r2SCAN+U+rVV10 and HSE06 predicts that CdI2-type CoBr₂ has a static dielectric constant of 6.2.
r2SCAN meta-GGA predicts that Ba₂AgInO₄ (space group P4/mmm) has a static dielectric constant of 19.6.
r2SCAN and PBEsol+U gives AgAlCr4S8 (space group F-43m) a static dielectric constant of 12.1.
r2SCAN and HSE06 gives Ca₂FeN₂ (space group C2/m) a static dielectric constant of 15.4.
r2SCAN meta-GGA predicts that Cd₂OS (space group Cm) has a static dielectric constant of 11.3.
r2SCAN meta-GGA predicts that Mg₂InSbN₄ (space group Pmn2₁) has a static dielectric constant of 9.5.
r2SCAN+U and HSE06 predicts that YMnFeO₅ (space group Pbam) has a static dielectric constant of 15.2.
r2SCAN meta-GGA gives AgAuSe (space group Cmcm) a static dielectric constant of 11.0.